With r²SCAN, we obtain for a Zn atom (bonded to 4 O; 3.39 Å from the defect) at an O vacancy (charge +2; the missing O was bonded to 1 Ga and 2 Zn; nearest metals Zn at 2.1 Å, Zn at 2.3 Å, Ga at 2.9 Å, Zn at 3.1 Å and Zn at 3.2 Å) in amorphous In-Ga-Zn oxide (In:Ga:Zn = 1:1:4) (remark: such values missed their lab check; a learned potential made the glass) a QCC C_Q for Zn-67 of 20.5 MHz and a η (EFG) of 0.53. With r²SCAN, we obtain for a Zn atom (bonded to 3 O and 1 H; to 4 O without the defect; 1.92 Å from the defect) at an O vacancy holding two H (charge 0; as two H on metals; the missing O was bonded to 4 Zn; nearest metals Zn at 1.9 Å, Zn at 1.9 Å, Zn at 1.9 Å, Zn at 2.2 Å and Ga at 3.5 Å) in amorphous mixed oxide of indium, gallium and zinc in the atomic proportions 5:1:6 (remark: such values missed their lab check; a learned potential made the glass) a QCC C_Q for Zn-67 of 27.8 MHz and a η (EFG) of 0.45. Calculations on a Zn atom (bonded to 4 O; to 5 O without the defect; 2.20 Å from the defect) at an O vacancy holding two H (charge +2; as one H on metal and a hydroxyl; the missing O was bonded to 2 In and 2 Zn; nearest metals In at 2.1 Å, In at 2.1 Å, Zn at 2.2 Å, Zn at 2.5 Å and Ga at 3.4 Å) in amorphous InGaZnO4 quenched at 3 K/ps with HSE06 on r2SCAN geometries (remark: such values missed their lab check; a learned potential made the glass) yield a QCC C_Q for Zn-67 of 29.2 MHz. With HSE06 on r2SCAN geometries, we obtain for a Zn atom (bonded to 4 O at 1.91 to 2.26 Å) in amorphous Ga-Zn oxide (Ga:Zn = 1:2) (defect-free, quenched sample 5) (remark: such values missed their lab check; a learned potential made the glass) a QCC C_Q for Zn-67 of 33.4 MHz. With r²SCAN, we obtain for a Zn atom (bonded to 4 O; 2.48 Å from the defect) at interstitial H (charge +1; as a hydroxyl; nearest metals Zn at 2.3 Å, Zn at 2.5 Å, In at 2.8 Å, In at 2.8 Å and In at 3.0 Å) in amorphous ternary oxide containing indium and zinc in a mole ratio of 1 to 3 (remark: such values missed their lab check; a learned potential made the glass; includes a lasting rearrangement of the glass) a QCC C_Q for Zn-67 of -20.1 MHz and a η (EFG) of 0.75. Calculations on a Zn atom (bonded to 4 O at 1.91 to 2.05 Å) in amorphous ternary oxide containing gallium and zinc in a mole ratio of 1 to 1 (defect-free, quenched sample 7) with HSE06 on r2SCAN geometries (remark: such values missed their lab check; a learned potential made the glass) yield a QCC C_Q for Zn-67 of 17.6 MHz. Calculations on a Zn atom (bonded to 4 O at 1.94 to 2.05 Å) (the higher in coupling of 2 such) in amorphous mixed oxide of indium, gallium and zinc in the atomic proportions 2:1:2 (defect-free, quenched sample 5) with r²SCAN (remark: such values missed their lab check; a learned potential made the glass) yield a QCC C_Q for Zn-67 of 24.9 MHz and a η (EFG) of 0.20. Calculations on a Zn atom (bonded to 4 O; 2.41 Å from the defect) at interstitial H (charge +1; as a hydroxyl; nearest metals Zn at 2.3 Å, Zn at 2.3 Å, Zn at 2.4 Å, Zn at 2.6 Å and Zn at 2.9 Å) in amorphous ternary oxide containing gallium and zinc in a mole ratio of 1 to 5 with HSE06 on r2SCAN geometries (remark: such values missed their lab check; a learned potential made the glass) yield a QCC C_Q for Zn-67 of -30.6 MHz. Calculations on a Zn atom (bonded to 4 O; 3.91 Å from the defect) at an O vacancy (charge 0; the missing O was bonded to 1 In and 2 Zn; nearest metals Zn at 1.4 Å, Zn at 1.7 Å, In at 1.9 Å, Zn at 3.4 Å and Zn at 3.5 Å) in amorphous ternary oxide containing indium and zinc in a mole ratio of 1 to 1 with LAK on r2SCAN geometries (remark: such values missed their lab check; a learned potential made the glass) yield a QCC C_Q for Zn-67 of 23.1 MHz. With LAK on r2SCAN geometries, we obtain for a Zn atom (bonded to 4 O; 3.58 Å from the defect) at an O vacancy holding one H (charge +1; as H on metal; the missing O was bonded to 2 In and 2 Ga; nearest metals Ga at 1.9 Å, In at 2.3 Å, Ga at 2.5 Å, In at 2.8 Å and Ga at 3.6 Å) in amorphous In-Ga-Zn oxide (In:Ga:Zn = 2:3:1) (remark: such values missed their lab check; a learned potential made the glass) a QCC C_Q for Zn-67 of 32.2 MHz. Calculations on a Zn atom (bonded to 4 O; 3.48 Å from the defect) at an O vacancy holding one H (charge -1; as H on metal; the missing O was bonded to 1 Ga and 2 Zn; nearest metals Zn at 1.6 Å, Ga at 1.7 Å, Zn at 2.1 Å, Zn at 3.2 Å and Ga at 3.3 Å) in amorphous mixed oxide of indium, gallium and zinc in the atomic proportions 1:1:2 with HSE06 on r2SCAN geometries (remark: such values missed their lab check; a learned potential made the glass; it may ionize in a larger cell; metals trap two of the electrons, and in HSE06 such forms are almost never as stable as charge +1) yield a QCC C_Q for Zn-67 of 14.3 MHz. Calculations on a Zn atom (bonded to 5 O; to 4 O without the defect; 2.56 Å from the defect) at interstitial H (charge -1; as a hydroxyl; nearest metals Zn at 2.6 Å, In at 2.9 Å, In at 2.9 Å, Ga at 3.0 Å and In at 3.1 Å) in amorphous mixed oxide of indium, gallium and zinc in the atomic proportions 3:1:1 with HSE06 on r2SCAN geometries (remark: such values missed their lab check; a learned potential made the glass; it may ionize in a larger cell; metals trap two of the electrons, and in HSE06 such forms are almost never as stable as charge +1) yield a QCC C_Q for Zn-67 of -10.5 MHz. With HSE06 on r2SCAN geometries, we obtain for a Zn atom (bonded to 4 O at 1.83 to 2.25 Å) in amorphous mixed oxide of indium, gallium and zinc in the atomic proportions 2:1:3 (defect-free, quenched sample 7) (remark: such values missed their lab check; a learned potential made the glass) a QCC C_Q for Zn-67 of -34.1 MHz. Calculations on a Zn atom (bonded to 4 O at 1.93 to 2.08 Å) in amorphous ternary oxide containing indium and zinc in a mole ratio of 2 to 1 (defect-free, quenched sample 5) with HSE06 on r2SCAN geometries (remark: such values missed their lab check; a learned potential made the glass) yield a QCC C_Q for Zn-67 of 20.6 MHz. Calculations on a Zn atom (bonded to 4 O at 1.94 to 2.06 Å) in amorphous mixed oxide of indium, gallium and zinc in the atomic proportions 5:1:3 (defect-free, quenched sample 6) with HSE06 on r2SCAN geometries (remark: such values missed their lab check; a learned potential made the glass) yield a QCC C_Q for Zn-67 of 20.1 MHz. Calculations on a Zn atom (neighbours O at 1.81, 1.90 and 1.94 Å; nearest metal Zn at 2.70 Å; 2.26 Å from the defect) at interstitial H (charge +1; as a hydroxyl; nearest metals Zn at 2.3 Å, Zn at 2.4 Å, Zn at 2.6 Å, Zn at 2.7 Å and Zn at 2.8 Å) in amorphous In-Zn oxide (In:Zn = 1:5) with HSE06 on r2SCAN geometries (remark: such values missed their lab check; a learned potential made the glass; includes a lasting rearrangement of the glass) yield a QCC C_Q for Zn-67 of 57.3 MHz and a η (EFG) of 0.58. With r²SCAN, we obtain for a Zn atom (bonded to 4 O; 1.99 Å from the defect) at an O vacancy (charge +2; the missing O was bonded to 2 In and 2 Zn; nearest metals Zn at 1.9 Å, In at 1.9 Å, Zn at 2.0 Å, In at 2.5 Å and Zn at 3.0 Å) in amorphous ternary oxide containing indium and zinc in a mole ratio of 1 to 2 (remark: such values missed their lab check; a learned potential made the glass) a QCC C_Q for Zn-67 of 21.5 MHz and a η (EFG) of 0.44. Calculations on a Zn atom (bonded to 4 O; 2.79 Å from the defect) at interstitial H (charge -1; as H on metal; nearest metals Zn at 1.6 Å, Zn at 1.7 Å, Zn at 2.8 Å, Ga at 3.0 Å and Zn at 3.1 Å) in amorphous Ga-Zn oxide (Ga:Zn = 2:1) with HSE06 on r2SCAN geometries (remark: such values missed their lab check; a learned potential made the glass; usually not the lowest form at this charge) yield a QCC C_Q for Zn-67 of 19.7 MHz. Calculations on a Zn atom (bonded to 4 O and 1 H; to 4 O without the defect; 1.79 Å from the defect) at interstitial H (charge -1; as H on metal; nearest metals Zn at 1.6 Å, Zn at 1.8 Å, Zn at 3.0 Å, Zn at 3.6 Å and Ga at 3.7 Å) in amorphous In-Ga-Zn oxide (In:Ga:Zn = 3:1:2) with HSE06 on r2SCAN geometries (remark: such values missed their lab check; a learned potential made the glass; usually not the lowest form at this charge; includes a lasting rearrangement of the glass) yield a QCC C_Q for Zn-67 of -23.9 MHz. With r²SCAN, we obtain for a Zn atom (bonded to 4 O; 3.41 Å from the defect) at an O vacancy holding two H (charge 0; as two H on metals; the missing O was bonded to 4 In; nearest metals In at 2.1 Å, In at 2.2 Å, In at 2.3 Å, In at 2.4 Å and Ga at 3.2 Å) in amorphous In-Ga-Zn oxide (In:Ga:Zn = 4:1:1) (remark: such values missed their lab check; a learned potential made the glass; the sign means little, as η is near 1) a QCC C_Q for Zn-67 of 12.8 MHz and a η (EFG) of 0.92. With HSE06 on r2SCAN geometries, we obtain for a Zn atom (bonded to 4 O; 2.85 Å from the defect) at an O vacancy holding two H (charge +2; as one H on metal and a hydroxyl; the missing O was bonded to 1 Ga and 3 Zn; nearest metals Zn at 1.8 Å, Zn at 1.9 Å, Ga at 2.2 Å, Zn at 2.9 Å and Ga at 3.3 Å) in amorphous mixed oxide of indium, gallium and zinc in the atomic proportions 1:3:2 (remark: such values missed their lab check; a learned potential made the glass) a QCC C_Q for Zn-67 of 35.8 MHz. Calculations on a Zn atom (bonded to 4 O; 3.50 Å from the defect) at an O vacancy (charge +2; the missing O was bonded to 4 Zn; nearest metals Zn at 2.1 Å, Zn at 2.6 Å, Zn at 2.8 Å, Zn at 2.9 Å and Ga at 3.5 Å) in amorphous mixed oxide of indium, gallium and zinc in the atomic proportions 1:3:6 with LAK on r2SCAN geometries (remark: such values missed their lab check; a learned potential made the glass; the sign means little, as η is near 1) yield a QCC C_Q for Zn-67 of -13.8 MHz. Calculations on a Zn atom (bonded to 4 O; 2.17 Å from the defect) at an O vacancy with one H 2.6 Å away (charge -1; as H on metal; the missing O was bonded to 1 In, 1 Ga and 2 Zn; the metals nearest to the vacant site are Ga at 1.6 Å, In at 1.7 Å, Zn at 2.2 Å, Zn at 2.3 Å and Zn at 3.6 Å) in amorphous mixed oxide of indium, gallium and zinc in the atomic proportions 2:1:1 with LAK on r2SCAN geometries (remark: such values missed their lab check; a learned potential made the glass; metals trap two of the electrons, and in HSE06 such forms are almost never as stable as charge +1; the sign means little, as η is near 1) yield a QCC C_Q for Zn-67 of -29.8 MHz. Calculations on a Zn atom (bonded to 5 O at 1.96 to 2.17 Å) in amorphous mixed oxide of indium, gallium and zinc in the atomic proportions 1:2:1 (defect-free, quenched sample 8) with r²SCAN (remark: such values missed their lab check; a learned potential made the glass) yield a QCC C_Q for Zn-67 of -17.6 MHz and a η (EFG) of 0.60.